First-principles data

According to HSE06-D3(BJ)//r2SCAN+rVV10 with a CCSD(T) cluster correction, the etch step (*Si)Si(OH)3 → *Si(OH) + Si(OH)2(g) (Si(OH)2 leaving) on Si(111), with one H on each top Si atom (1.15 nm² cell) (remark: r2SCAN+rVV10 missed its lab check on barriers; a lower path may exist; the products lie above the transition state; the saddle covers only part of the step) has an activation energy Ea of 2.03 eV and an effective activation energy Ea,eff (largest rise from any state to any subsequent state, desorption included) of 2.21 eV.